Simulation summary

Within PBEsol, NiRh₃ in Fmmm (remark: doubtful: it relaxed to a cell whose proportions differ from the given one's by over 8%) is found to have a bulk modulus of 271 GPa.